Within optB88-vdW//r²SCAN+rVV10, the reaction [CH3O]* + Ru(EtCp)2 → EtCp* + [CH3O]Ru(EtCp)* (Ru(EtCp)2 = bis(ethylcyclopentadienyl)ruthenium) at a full inhibitor layer of trimethoxy(phenyl)silane (bound by SiPh(OMe)3 → SiC8H11O2* + CH3O*; 1.1 per nm²), less one molecule per cell, on TiN(100) (clean surface) (1.78 nm² periodic slab model) (remark: not checked against measurements; the separated products may be too high) is found to have an overall reaction energy, separated reactants to separated products of 2.21 eV. Within r²SCAN with semicore states, a Ga atom (bonded to 4 O at 1.82 to 1.85 Å) in amorphous In-Ga-Zn oxide (In:Ga:Zn = 1:2:1) (defect-free, quenched sample 2) (remark: such values missed their lab check; a learned potential made the glass) is found to have a ⁷¹Ga quadrupolar coupling constant C_Q of -6.3 MHz. HfO<sub>2</sub>:(V,N) in the polar Pca2₁ phase, 6.25% cation-site V and 3.12% anion-site N (cell relaxed to zero stress, single Hf<sub>30</sub>V<sub>2</sub>O<sub>62</sub>N<sub>2</sub> SQS, lowest-energy polarization inversion path found with no imposed uniformity, 32 f.u.) was studied in r²SCAN+rVV10 (remark: the saddle is unconfirmed), where its cell volume per cation at the saddle point equals 34.63 Å^3 and its theoretical VBM–CBM gap (at the transition state) equals 2.73 eV. the gas-phase reaction Rh(C5Me5)(CO)2 + NH3 → Rh(NH2)(CO)2 + C5Me5H was studied in ωB97M(2)//PBE0-D3(BJ) (remark: not checked against measurements), where its heat of reaction at 298 K (ΔH, negative if exothermic) equals 214.9 kJ/mol. gaseous AuCl(PF3)⁺ (doublet, cation of: chloro(trifluorophosphine)gold) was studied in ωB97X-D3(BJ), where its Hirshfeld charge of the gold atom equals 0.35 e, its Hirshfeld charge of the chlorine atom equals 0.26 e, its PF3 Hirshfeld charge equals 0.39 e, its Hirshfeld atomic spin population of gold equals 0.12, its Hirshfeld atomic spin population of chlorine equals 0.87 and its Hirshfeld spin population on the trifluorophosphine ligand equals 0.01. a 5-layer stack of BN in Ab Bc Ab Bc Ca stacking (stacking order: bottom → top, anions: uppercase) was studied in rev-vdW-DF2 with spin-orbit coupling (remark: not checked against measurements), where its average electrostatic potential at the atoms of layer 2 relative to those of layer 1 (layers numbered from the bottom) equals 157.0 mV, its average electrostatic potential at the atoms of layer 3 relative to those of layer 2 (layers numbered from the bottom) equals -128.9 mV, its average electrostatic potential at the atoms of layer 4 relative to those of layer 3 (layers numbered from the bottom) equals 134.9 mV and its average electrostatic potential at the atoms of layer 5 relative to those of layer 4 (layers numbered from the bottom) equals 108.1 mV. Within rev-vdW-DF2, BN(C(CH3)(NCH3))(CH3) adsorbed on Ru(10-11) is found to have a shortest B–Ru bond length between adsorbate and surface of 2.18 Å, a shortest N–Ru bond length between adsorbate and surface of 2.09 Å, a B-N bond length of the adsorbed species of 1.49 Å, a max. N-C bond length (adsorbate) of 1.46 Å and a length of the C–C bond in the adsorbed state of 1.50 Å. Within transition-state theory with Eckart tunneling on ωB97M-V//ωB97X-D3(BJ), the gas-phase ligand exchange Ta((CH3)3CN)(N(CH3)2)3 + AlH3 → TaH((CH3)3CN)(N(CH3)2)2 + AlH2(N(CH3)2) (remark: not checked against measurements; in ωB97M-V at 300 °C it's limited by collisions, so only an upper bound; overstated, as the saddle lies below the reactants; the pair may be trapped as a complex) is found to have a high-pressure-limit log₁₀(reaction efficiency per collision) at 100 °C of 0.0, a high-pressure-limit log₁₀(reaction efficiency per collision) at 200 °C of 0.0, a high-pressure-limit log₁₀(reaction efficiency per collision) at 300 °C of 0.0 and a high-pressure-limit log₁₀(reaction efficiency per collision) at 400 °C of 0.0.